Computed values

PET-OMat-S (machine-learned potential) run on Zr5Pb3S (P6_3/mcm, hexagonal), Se_S center, 1 in 4 finished: substitutional energy = 0.82 eV